formula, space group, theory, remark, energy of mixing from Sc2Ge2Se5 and Sc2Ge2S5 in the P-3m1 structure [meV/atom]
Sc2Ge2Se3S2, P-3m1, LDA (VWN), doubtful: it includes the strain energy of another functional's geometry, 13.87